Y2OBr2 in C2/m, sheet, 2 layers; DFT-r2SCAN; CBM depth below vacuum 4.21 eV
Sc5SiTe4 in I4/m, tetragonal; DFT-r2SCAN; density of electronic states g(E) within roughly 0.4 eV on either side of the Fermi level 0.520 states/eV per atom
ZrNi2Si3 in C2/m, monoclinic; DFT-r2SCAN; density of electronic states g(E) within roughly 0.4 eV on either side of the Fermi level 0.363 states/eV per atom
SnGe7Si4 in Pm, monoclinic; DFT-r2SCAN; lattice constant a 6.933 Å; b-axis length 4.005 Å; c lattice constant 9.807 Å; conventional unit cell angle β 90.02 degrees
Mg2Zn5CdSe8 in P1, triclinic, near configuration; DFT (LDA) (remark: doubtful: it includes the strain energy of another functional's geometry); defect–defect interaction energy (negative if attractive) -0.060 eV
K3Ag3Sb2 in R-3m, rhombohedral, neutral vacancy on the Sb sublattice, vs. pure elements, 32 atoms/cell; r2SCAN+rVV10; defect formation enthalpy ΔHf 2.78 eV
Pd5AuIn2 in I4/mmm, tetragonal, neutral vacancy on the Pd sublattice (next to 4 In and 8 Pd), simulation box of 32 atoms; DFT-r2SCAN; mean outward NN displacement Δr around the defect -0.028 Å; max. displacement of host atoms 0.046 Å
(11-20)-oriented SrTiSn3 surface in P63/mmc, hexagonal, 3.5 Å thick film; HISS; E_vac − EF 4.48 eV